(20-23)[1-210] STGB in hcp Ru / r²SCAN / shortest Ru-Ru distance 2.28 Å
Ru substituting for Al at the Σ9 (221)[1-10] symmetric tilt grain boundary in CsCl-type RuAl, 1.25 solute atoms per nm² / r²SCAN / shortest Ru-Ru distance 2.41 Å / shortest Ru-Al distance 2.74 Å / Bader charge of the Ru solute -0.71 e / expansion normal to the boundary, relative to the clean one 0.03 Å